{"compound": "rock-salt scandium nitride(110) surface", "space_group": "No. 225", "system": "thickness t = 4.7 Å", "method": "DFT-PBEsol", "mean distance to the closest neighbouring atom [Å]": 2.179, "vertical distance between the film's topmost and bottommost nuclei [Å]": 3.034, "min. internuclear distance [Å]": 2.169}
{"compound": "Ti2Cl3Br3", "space_group": "No. 146", "system": "nanosheet, 1-layer", "method": "PBE+D3(BJ)", "mean distance to the closest neighbouring atom [Å]": 2.478, "thickness t measured between outermost atomic centres [Å]": 2.917, "lattice parameter along the a axis [Å]": 6.172}
{"compound": "orthorhombic MgGeN2", "space_group": "Pna21", "system": "(100) surface, 11.0 Å film", "method": "DFT-PBEsol", "mean distance to the closest neighbouring atom [Å]": 1.866, "vertical distance between the film's topmost and bottommost nuclei [Å]": 9.367, "min. internuclear distance [Å]": 1.755}
{"compound": "diniobium carbide (Nb2C)", "space_group": "No. 164", "system": "(10-10) surface, thickness t = 5.4 Å", "method": "DFT-PBEsol", "mean distance to the closest neighbouring atom [Å]": 2.115, "vertical distance between the film's topmost and bottommost nuclei [Å]": 3.971, "min. internuclear distance [Å]": 2.086}
{"compound": "SnCdTe3(11-20) surface", "space_group": "No. 160", "system": "thickness t = 8.7 Å", "method": "DFT-PBE", "mean distance to the closest neighbouring atom [Å]": 2.859, "vertical distance between the film's topmost and bottommost nuclei [Å]": 8.258, "min. internuclear distance [Å]": 2.790}
{"compound": "Cu3Au-type ZnPt3(111) surface", "system": "thickness t = 8.9 Å", "method": "DFT-PBEsol", "mean distance to the closest neighbouring atom [Å]": 2.701, "vertical distance between the film's topmost and bottommost nuclei [Å]": 6.815, "min. internuclear distance [Å]": 2.691}
{"compound": "MgZnO2", "space_group": "P4/mmm", "system": "(110) surface, 10.6 Å film", "method": "DFT-PBEsol", "mean distance to the closest neighbouring atom [Å]": 2.111, "vertical distance between the film's topmost and bottommost nuclei [Å]": 8.610, "min. internuclear distance [Å]": 2.092}
{"compound": "hexagonal gallium(II) sulfide", "system": "nanosheet, 3 ML", "method": "PBE+D3(BJ)", "mean distance to the closest neighbouring atom [Å]": 2.342, "thickness t measured between outermost atomic centres [Å]": 20.04, "mean interlayer d-spacing [Å]": 7.705}
{"compound": "D03 triiron silicide(110) surface", "system": "thickness t = 7.9 Å", "method": "DFT-PBE", "mean distance to the closest neighbouring atom [Å]": 2.412, "vertical distance between the film's topmost and bottommost nuclei [Å]": 6.043, "min. internuclear distance [Å]": 2.402}
{"compound": "CoCuAl2", "space_group": "Cmmm", "system": "(010) surface, 14.0 Å film", "method": "DFT (LDA)", "mean distance to the closest neighbouring atom [Å]": 2.384, "vertical distance between the film's topmost and bottommost nuclei [Å]": 12.71, "min. internuclear distance [Å]": 2.316}
{"compound": "lithium (Li)", "system": "thin (110)-oriented layer, ~7 Å thick, outermost Li replaced by Ca", "method": "DFT-PBE", "mean distance to the closest neighbouring atom [Å]": 2.977, "thickness t measured between outermost atomic centres [Å]": 5.825, "minimum distance d_min from a substitution site to any atom in the rest of the slab [Å]": 3.382}
{"compound": "ZrNa4CO6(100) surface", "space_group": "No. 5", "system": "thickness t = 14.0 Å", "method": "DFT-PBE", "mean distance to the closest neighbouring atom [Å]": 1.825, "vertical distance between the film's topmost and bottommost nuclei [Å]": 12.45, "min. internuclear distance [Å]": 1.285}
{"compound": "HgZnTe2(11-20) surface", "space_group": "No. 160", "system": "thickness t = 4.5 Å", "method": "DFT-PBE", "mean distance to the closest neighbouring atom [Å]": 2.654, "vertical distance between the film's topmost and bottommost nuclei [Å]": 2.951, "min. internuclear distance [Å]": 2.596}
{"compound": "In2Ga2P3Bi(010) surface", "space_group": "No. 8", "system": "thickness t = 4.1 Å", "method": "DFT-PBEsol", "mean distance to the closest neighbouring atom [Å]": 2.404, "vertical distance between the film's topmost and bottommost nuclei [Å]": 3.272, "min. internuclear distance [Å]": 2.289}
{"compound": "rock-salt MnO", "space_group": "Fm-3m", "system": "(001) surface, 13.3 Å film", "method": "DFT-PBE", "remark": "not the ground state", "mean distance to the closest neighbouring atom [Å]": 2.222, "vertical distance between the film's topmost and bottommost nuclei [Å]": 11.24, "min. internuclear distance [Å]": 2.218}
{"compound": "CdSbS2Cl(001) surface", "space_group": "No. 62", "system": "thickness t = 6.4 Å", "method": "DFT-PBE", "mean distance to the closest neighbouring atom [Å]": 2.490, "vertical distance between the film's topmost and bottommost nuclei [Å]": 5.029, "min. internuclear distance [Å]": 2.339}
{"compound": "Ga2Li3(0001) surface", "space_group": "No. 166", "system": "thickness t = 13.8 Å", "method": "DFT-PBEsol", "remark": "doubtful", "mean distance to the closest neighbouring atom [Å]": 2.602}
{"compound": "SnHfSe4", "space_group": "No. 10", "system": "nanosheet, 2 ML", "method": "PBE+D3(BJ)", "mean distance to the closest neighbouring atom [Å]": 2.686, "thickness t measured between outermost atomic centres [Å]": 9.325, "mean interlayer d-spacing [Å]": 6.128}
{"compound": "wilkmanite (trinickel tetraselenide)", "system": "(110) surface, thickness t = 6.9 Å", "method": "DFT-PBE", "mean distance to the closest neighbouring atom [Å]": 2.329, "vertical distance between the film's topmost and bottommost nuclei [Å]": 5.702, "min. internuclear distance [Å]": 2.282}
{"compound": "SnZnHf4(010) surface", "space_group": "No. 12", "system": "thickness t = 3.6 Å", "method": "DFT-PBEsol", "mean distance to the closest neighbouring atom [Å]": 2.811, "vertical distance between the film's topmost and bottommost nuclei [Å]": 1.964, "min. internuclear distance [Å]": 2.780}
{"compound": "Zn5Se4Te(11-20) surface", "space_group": "No. 160", "system": "thickness t = 6.0 Å", "method": "DFT (LDA)", "mean distance to the closest neighbouring atom [Å]": 2.392, "vertical distance between the film's topmost and bottommost nuclei [Å]": 4.707, "min. internuclear distance [Å]": 2.353}
{"compound": "NiCoGe2(010) surface", "space_group": "No. 26", "system": "thickness t = 6.0 Å", "method": "DFT-PBE", "mean distance to the closest neighbouring atom [Å]": 2.310, "vertical distance between the film's topmost and bottommost nuclei [Å]": 4.502, "min. internuclear distance [Å]": 2.292}
{"compound": "tantalum carbide (TaC)", "space_group": "No. 186", "system": "(11-20) surface, thickness t = 8.6 Å", "method": "DFT-PBE", "mean distance to the closest neighbouring atom [Å]": 2.046, "vertical distance between the film's topmost and bottommost nuclei [Å]": 7.010, "min. internuclear distance [Å]": 2.017}
{"compound": "SnAuCu", "system": "thin (001)-oriented layer, ~13 Å thick, outermost Sn replaced by Sb", "method": "DFT-PBEsol", "mean distance to the closest neighbouring atom [Å]": 2.701, "thickness t measured between outermost atomic centres [Å]": 10.64, "minimum distance d_min from a substitution site to any atom in the rest of the slab [Å]": 2.910}
{"compound": "Al2TaTi(110) surface", "space_group": "No. 47", "system": "thickness t = 6.9 Å", "method": "DFT-PBEsol", "mean distance to the closest neighbouring atom [Å]": 2.735, "vertical distance between the film's topmost and bottommost nuclei [Å]": 4.841, "min. internuclear distance [Å]": 2.672}
{"compound": "InRbS2(110) surface", "space_group": "No. 122", "system": "thickness t = 7.8 Å", "method": "DFT-PBEsol", "mean distance to the closest neighbouring atom [Å]": 2.601, "vertical distance between the film's topmost and bottommost nuclei [Å]": 6.574, "min. internuclear distance [Å]": 2.310}
{"compound": "PtNi3", "space_group": "C2/m", "system": "(001) surface, 8.5 Å film", "method": "DFT-PBE", "mean distance to the closest neighbouring atom [Å]": 2.527, "vertical distance between the film's topmost and bottommost nuclei [Å]": 6.431, "min. internuclear distance [Å]": 2.501}
{"compound": "WMoSe3Te", "space_group": "C2/m", "system": "sheet, 2 layers", "method": "r²SCAN+D3(BJ)", "mean distance to the closest neighbouring atom [Å]": 2.559, "thickness t measured between outermost atomic centres [Å]": 10.24, "mean interlayer d-spacing [Å]": 6.564}
{"compound": "FeCo(010) surface", "space_group": "No. 65", "system": "thickness t = 8.0 Å", "method": "DFT-PBEsol", "mean distance to the closest neighbouring atom [Å]": 2.378, "vertical distance between the film's topmost and bottommost nuclei [Å]": 6.089, "min. internuclear distance [Å]": 2.340}
{"compound": "Mo4W(110) surface", "space_group": "No. 87", "system": "thickness t = 14.8 Å", "method": "DFT (LDA)", "mean distance to the closest neighbouring atom [Å]": 2.635, "vertical distance between the film's topmost and bottommost nuclei [Å]": 13.40, "min. internuclear distance [Å]": 2.544}
{"compound": "RuCoAl2", "space_group": "P4/mmm", "system": "(110) surface, 4.1 Å film", "method": "DFT-PBEsol", "mean distance to the closest neighbouring atom [Å]": 2.429, "vertical distance between the film's topmost and bottommost nuclei [Å]": 2.213, "min. internuclear distance [Å]": 2.399}
{"compound": "hexagonal tungsten trioxide(11-20) surface", "space_group": "No. 191", "system": "thickness t = 5.0 Å", "method": "DFT-PBE", "mean distance to the closest neighbouring atom [Å]": 1.822, "vertical distance between the film's topmost and bottommost nuclei [Å]": 5.213, "min. internuclear distance [Å]": 1.742}